InGaZnO4 in P2/m, Zn on Ga's site next to Zn on Ga's site, Ga and Zn ordered in rows, charge 0, spin 1, about C2h symmetry; r2SCAN on HSE06 geometries; net spin on all the Ga atoms 0.00 electrons; net spin on all the In atoms -0.01 electrons; net spin on all the O atoms 1.87 electrons; net spin on all the Zn atoms 0.14 electrons
β-Ga2O3 in C2/m, Ti on Ga's site next to a vacancy of Ga, charge 0, spin 1, on the Ga site with 4 O at a mean 1.84 Å and the Ga site with 4 O at a mean 1.84 Å, about C2h symmetry; r2SCAN on HSE06 geometries; net spin on all the Ga atoms -0.04 electrons; net spin on all the O atoms 2.04 electrons; net spin on all the Ti atoms 0.00 electrons
alpha-GaN, sodium atom occupying a gallium lattice site (Na_Ga), charge 0, spin 1, about Cs symmetry; DFT-HSE06; net spin on all the Ga atoms -0.04 electrons; net spin on all the N atoms 1.99 electrons; net spin on all the Na atoms 0.05 electrons
3C-GaP, oxygen atom occupying a phosphorus lattice site (O_P), charge 0, spin 1/2, about C3v symmetry; DFT-HSE06; net spin on all the Ga atoms 0.61 electrons; net spin on all the O atoms 0.10 electrons; net spin on all the P atoms 0.29 electrons